Q: What does r2SCAN give for Sb migration by the vacancy mechanism in W [Pm-3n] (on W's site, paired with a vacancy of W) (remark: this method missed its lab check on differences between solutes)?
A: The diffusion activation energy at the equilibrium vacancy concentration is 6.28 eV and the extrinsic diffusion activation energy (fixed vacancy concentration) is 2.52 eV.

Task: estimate the optB86b-vdW on r²SCAN geometries result for Cd migration by the vacancy mechanism in NbC [Fm-3m] (on C's site, paired with a vacancy of C, rich limits set by the pure elements or spontaneous vacancies, ignoring other compounds) (remark: the same calculation in r2SCAN missed its lab check; diffusion in real samples may be far faster).
Answer: activation energy for diffusion including vacancy formation in the niobium-rich limit 2.98 eV and activation energy for diffusion including vacancy formation in the carbon-rich limit 3.11 eV

Task: estimate the optB86b-vdW on r²SCAN geometries result for vacancy-mediated migration of rhodium in Ta<sub>2</sub>C [P-3m1] (Ta sublattice, paired with V_Ta, rich limits at the elemental references or the onset of spontaneous vacancy formation, other compounds not considered) (remark: the same calculation in r2SCAN missed its lab check; diffusion in real samples may be far faster).
Answer: activation energy for diffusion including vacancy formation in the tantalum-rich limit 8.01 eV and activation energy for diffusion including vacancy formation in the carbon-rich limit 7.02 eV

Task: estimate the PBEsol on r²SCAN geometries result for vacancy-mediated migration of rhenium in AlV<sub>2</sub>C [P6<sub>3</sub>/mmc] (replacing aluminum, with an aluminum-site vacancy as its partner) (remark: the same calculation in r2SCAN missed its lab check; diffusion in real samples may be far faster).
Answer: E<sub>a</sub> for diffusion, equilibrium c<sub>v</sub>, vs. bulk Al 4.39 eV

Task: estimate the RPBE on r²SCAN geometries result for Re migration by the vacancy mechanism in ScAl [Pm-3m] (on Al's site, paired with a vacancy of Al, rich limits set by the pure elements or spontaneous vacancies, ignoring other compounds) (remark: the same calculation in r2SCAN missed its lab check; diffusion in real samples may be far faster).
Answer: activation energy for diffusion including vacancy formation in the scandium-rich limit 3.12 eV and activation energy for diffusion including vacancy formation in the aluminum-rich limit 3.98 eV

Q: What does optB86b-vdW on r²SCAN geometries give for vacancy-mediated migration of platinum in AlRh [Pm-3m] (Al sublattice, paired with V_Al, rich limits at the elemental references or the onset of spontaneous vacancy formation, other compounds not considered) (remark: the same calculation in r2SCAN missed its lab check; an upper bound; diffusion in real samples may be far faster)?
A: The activation energy for diffusion including vacancy formation in the rhodium-rich limit is 2.48 eV and the activation energy for diffusion including vacancy formation in the aluminum-rich limit is 4.21 eV.

Task: estimate the RPBE on r²SCAN geometries result for vacancy-mediated migration of vanadium in Al<sub>3</sub>Ru<sub>2</sub> [I4/mmm] (Ru sublattice, paired with V_Ru, rich limits at the elemental references or the onset of spontaneous vacancy formation, other compounds not considered) (remark: the same calculation in r2SCAN missed its lab check; an upper bound; diffusion in real samples may be far faster).
Answer: activation energy for diffusion including vacancy formation in the ruthenium-rich limit 5.15 eV and activation energy for diffusion including vacancy formation in the aluminum-rich limit 3.47 eV

Q: What does r2SCAN give for vacancy-mediated migration of palladium in TiRu [Pm-3m] (Ru sublattice, paired with V_Ru, rich limits at the elemental references or the onset of spontaneous vacancy formation, other compounds not considered) (remark: this method missed its lab check; an upper bound; diffusion in real samples may be far faster)?
A: The activation energy for diffusion including vacancy formation in the ruthenium-rich limit is 6.83 eV and the activation energy for diffusion including vacancy formation in the titanium-rich limit is 5.14 eV.

Q: What does PBEsol on r²SCAN geometries give for vacancy-mediated migration of bismuth in WC [P-6m2] (W sublattice, paired with V_W, rich limits at the elemental references or the onset of spontaneous vacancy formation, other compounds not considered) (remark: the same calculation in r2SCAN missed its lab check; diffusion in real samples may be far faster)?
A: The activation energy for diffusion including vacancy formation in the tungsten-rich limit is 10.04 eV and the activation energy for diffusion including vacancy formation in the carbon-rich limit is 9.55 eV.

Q: What does PBEsol on r²SCAN geometries give for vacancy-mediated migration of silicon in Al<sub>3</sub>Ni<sub>2</sub> [P-3m1] (Al sublattice, paired with V_Al, rich limits at the elemental references or the onset of spontaneous vacancy formation, other compounds not considered) (remark: the same calculation in r2SCAN missed its lab check; diffusion in real samples may be far faster)?
A: The activation energy for diffusion including vacancy formation in the nickel-rich limit is 3.00 eV and the activation energy for diffusion including vacancy formation in the aluminum-rich limit is 4.04 eV.

Task: estimate the PBEsol on r²SCAN geometries result for vacancy-mediated migration of scandium in NbN [P-6m2] (Nb sublattice, paired with V_Nb, rich limits at the elemental references or the onset of spontaneous vacancy formation, other compounds not considered) (remark: the same calculation in r2SCAN missed its lab check; diffusion in real samples may be far faster).
Answer: activation energy for diffusion including vacancy formation in the niobium-rich limit 6.36 eV and activation energy for diffusion including vacancy formation in the nitrogen-rich limit 3.69 eV

Task: estimate the optB86b-vdW on r²SCAN geometries result for vacancy-mediated migration of rhodium in MoC [P-6m2] (Mo sublattice, paired with V_Mo, rich limits at the elemental references or the onset of spontaneous vacancy formation, other compounds not considered) (remark: the same calculation in r2SCAN missed its lab check; diffusion in real samples may be far faster).
Answer: activation energy for diffusion including vacancy formation in the molybdenum-rich limit 8.99 eV and activation energy for diffusion including vacancy formation in the carbon-rich limit 8.54 eV

Q: What does r2SCAN give for vacancy-mediated migration of manganese in HfC [Fm-3m] (Hf sublattice, paired with V_Hf, rich limits at the elemental references or the onset of spontaneous vacancy formation, other compounds not considered) (remark: this method missed its lab check; a lower path may be missing; diffusion in real samples may be far faster)?
A: The activation energy for diffusion including vacancy formation in the hafnium-rich limit is 12.35 eV and the activation energy for diffusion including vacancy formation in the carbon-rich limit is 10.91 eV.

Q: What does PBEsol on r²SCAN geometries give for gold vacancy migration in Au [Fm-3m] (matrix self-diffusion)?
A: The diffusion activation energy at the equilibrium vacancy concentration is 1.35 eV.

Task: estimate the r2SCAN result for K migration by the vacancy mechanism in PtAl2 [Fm-3m] (on Al's site, paired with a vacancy of Al, rich limits set by the pure elements or spontaneous vacancies, ignoring other compounds) (remark: this method missed its lab check; diffusion in real samples may be far faster).
Answer: activation energy for diffusion including vacancy formation in the platinum-rich limit 1.15 eV and activation energy for diffusion including vacancy formation in the aluminum-rich limit 2.60 eV

Task: estimate the r2SCAN result for vacancy-mediated migration of palladium in WSi<sub>2</sub> [I4/mmm] (Si sublattice, paired with V_Si, rich limits at the elemental references or the onset of spontaneous vacancy formation, other compounds not considered) (remark: this method missed its lab check; may not be converged with the cell's size; diffusion in real samples may be far faster).
Answer: activation energy for diffusion including vacancy formation in the tungsten-rich limit 2.49 eV and activation energy for diffusion including vacancy formation in the silicon-rich limit 2.95 eV

Q: What does optB86b-vdW on r²SCAN geometries give for vacancy-mediated migration of indium in V<sub>2</sub>N [P-31m] (substitutional on the V site, paired with a V vacancy, chemical potentials limited by the elemental phases or spontaneous vacancy formation, competing compounds neglected) (remark: the same calculation in r2SCAN missed its lab check; diffusion in real samples may be far faster)?
A: The activation energy for diffusion including vacancy formation in the vanadium-rich limit is 5.10 eV and the activation energy for diffusion including vacancy formation in the nitrogen-rich limit is 3.45 eV.

Task: estimate the RPBE on r²SCAN geometries result for vacancy-mediated migration of cobalt in IrO<sub>2</sub> [P4<sub>2</sub>/mnm] (Ir sublattice, paired with V_Ir, rich limits at the elemental references or the onset of spontaneous vacancy formation, other compounds not considered) (remark: the same calculation in r2SCAN missed its lab check; a lower path may be missing; diffusion in real samples may be far faster).
Answer: activation energy for diffusion including vacancy formation in the iridium-rich limit 5.89 eV and activation energy for diffusion including vacancy formation in the oxygen-rich limit 4.06 eV

Task: estimate the RPBE on r²SCAN geometries result for vacancy-mediated migration of copper in ZrSi<sub>2</sub> [Cmcm] (Zr-site substitution with a V_Zr partner, c < a < b setting, rich conditions bounded by elemental references or zero vacancy formation energy, other phases neglected) (remark: the same calculation in r2SCAN missed its lab check; diffusion in real samples may be far faster).
Answer: activation energy for diffusion including vacancy formation in the zirconium-rich limit 6.19 eV and activation energy for diffusion including vacancy formation in the silicon-rich limit 4.53 eV

Task: estimate the RPBE on r²SCAN geometries result for vacancy-mediated migration of scandium in MoSi<sub>2</sub> [I4/mmm] (Mo sublattice, paired with V_Mo, rich limits at the elemental references or the onset of spontaneous vacancy formation, other compounds not considered) (remark: the same calculation in r2SCAN missed its lab check; may not be converged with the cell's size; an upper bound; diffusion in real samples may be far faster).
Answer: activation energy for diffusion including vacancy formation in the molybdenum-rich limit 9.20 eV and activation energy for diffusion including vacancy formation in the silicon-rich limit 7.82 eV

Task: estimate the RPBE on r²SCAN geometries result for vacancy-mediated migration of calcium in TiSi [Pnma] (Si-site substitution plus Si vacancy, b < c < a cell convention, element-rich limits at the elemental phases or spontaneous vacancy onset, ignoring other compounds) (remark: the same calculation in r2SCAN missed its lab check; diffusion in real samples may be far faster).
Answer: activation energy for diffusion including vacancy formation in the titanium-rich limit 2.19 eV and activation energy for diffusion including vacancy formation in the silicon-rich limit 3.67 eV

Task: estimate the PBEsol on r²SCAN geometries result for vacancy-mediated migration of manganese in ZrB<sub>2</sub> [P6/mmm] (Zr sublattice, paired with V_Zr, rich limits at the elemental references or the onset of spontaneous vacancy formation, other compounds not considered) (remark: the same calculation in r2SCAN missed its lab check; may not be converged with the cell's size; diffusion in real samples may be far faster).
Answer: activation energy for diffusion including vacancy formation in the zirconium-rich limit 10.73 eV and activation energy for diffusion including vacancy formation in the boron-rich limit 7.49 eV

Q: What does RPBE on r²SCAN geometries give for vacancy-mediated migration of iridium in Al<sub>2</sub>Au [Fm-3m] (Al sublattice, paired with V_Al, rich limits at the elemental references or the onset of spontaneous vacancy formation, other compounds not considered) (remark: the same calculation in r2SCAN missed its lab check; diffusion in real samples may be far faster)?
A: The activation energy for diffusion including vacancy formation in the gold-rich limit is 1.38 eV and the activation energy for diffusion including vacancy formation in the aluminum-rich limit is 2.00 eV.

Q: What does RPBE on r²SCAN geometries give for Y migration by the vacancy mechanism in Re [P63/mmc] (on Re's site, paired with a vacancy of Re) (remark: the same calculation in r2SCAN missed its lab check on differences between solutes; may not be converged with the cell's size)?
A: The diffusion activation energy at the equilibrium vacancy concentration is 3.83 eV and the extrinsic diffusion activation energy (fixed vacancy concentration) is 0.70 eV.

Q: What does RPBE on r²SCAN geometries give for vacancy-mediated migration of potassium in Zr [P6<sub>3</sub>/mmc] (replacing zirconium, with a zirconium-site vacancy as its partner) (remark: the same calculation in r2SCAN missed its lab check on differences between solutes)?
A: The diffusion activation energy at the equilibrium vacancy concentration is 2.40 eV and the extrinsic diffusion activation energy (fixed vacancy concentration) is 0.35 eV.

Q: What does optB86b-vdW on r²SCAN geometries give for Ca migration by the vacancy mechanism in Ta2AlC [P63/mmc] (starting from Ca on Al's site and a vacancy of Al, whose lowest pair has Ca moved to Ta's site) (remark: the same calculation in r2SCAN missed its lab check; an upper bound; diffusion in real samples may be far faster)?
A: The E<sub>a</sub> for diffusion, equilibrium c<sub>v</sub>, vs. bulk Al is 3.73 eV.

Task: estimate the optB86b-vdW on r²SCAN geometries result for vacancy-mediated migration of gold in TaN [P-62m] (Ta sublattice, paired with V_Ta, rich limits at the elemental references or the onset of spontaneous vacancy formation, other compounds not considered) (remark: the same calculation in r2SCAN missed its lab check; may not be converged with the cell's size; diffusion in real samples may be far faster).
Answer: activation energy for diffusion including vacancy formation in the tantalum-rich limit 6.52 eV and activation energy for diffusion including vacancy formation in the nitrogen-rich limit 3.84 eV

Task: estimate the RPBE on r²SCAN geometries result for La migration by the vacancy mechanism in IrSi [Pnma] (on Si's site, paired with a vacancy of Si, axes b < a < c, rich limits set by the pure elements or spontaneous vacancies, ignoring other compounds) (remark: the same calculation in r2SCAN missed its lab check; may not be converged with the cell's size; an upper bound; diffusion in real samples may be far faster).
Answer: activation energy for diffusion including vacancy formation in the iridium-rich limit 1.56 eV and activation energy for diffusion including vacancy formation in the silicon-rich limit 2.88 eV

Q: What does PBEsol on r²SCAN geometries give for vacancy-mediated migration of osmium in HfB<sub>2</sub> [P6/mmm] (Hf sublattice, paired with V_Hf, rich limits at the elemental references or the onset of spontaneous vacancy formation, other compounds not considered) (remark: the same calculation in r2SCAN missed its lab check; may not be converged with the cell's size; an upper bound; diffusion in real samples may be far faster)?
A: The activation energy for diffusion including vacancy formation in the hafnium-rich limit is 10.07 eV and the activation energy for diffusion including vacancy formation in the boron-rich limit is 6.83 eV.

Task: estimate the PBEsol on r²SCAN geometries result for vacancy-mediated migration of calcium in ScAl<sub>3</sub> [Pm-3m] (Al sublattice, paired with V_Al, rich limits at the elemental references or the onset of spontaneous vacancy formation, other compounds not considered) (remark: the same calculation in r2SCAN missed its lab check; diffusion in real samples may be far faster).
Answer: activation energy for diffusion including vacancy formation in the aluminum-rich limit 2.46 eV and activation energy for diffusion including vacancy formation in the scandium-rich limit 1.83 eV

Task: estimate the optB86b-vdW on r²SCAN geometries result for Mo migration by the vacancy mechanism in Mo3Al [Pm-3n] (self-diffusion, rich limits set by the pure elements or spontaneous vacancies, ignoring other compounds) (remark: the same calculation in r2SCAN missed its lab check; an upper bound; diffusion in real samples may be far faster).
Answer: activation energy for diffusion including vacancy formation in the molybdenum-rich limit 6.56 eV and activation energy for diffusion including vacancy formation in the aluminum-rich limit 6.25 eV

Task: estimate the r2SCAN result for vacancy-mediated migration of cadmium in MoP [P-6m2] (Mo sublattice, paired with V_Mo, rich limits at the elemental references or the onset of spontaneous vacancy formation, other compounds not considered) (remark: this method missed its lab check; a structure wasn't relaxed in its final electronic state; a saddle isn't fully relaxed; diffusion in real samples may be far faster).
Answer: activation energy for diffusion including vacancy formation in the molybdenum-rich limit 5.88 eV and activation energy for diffusion including vacancy formation in the phosphorus-rich limit 4.46 eV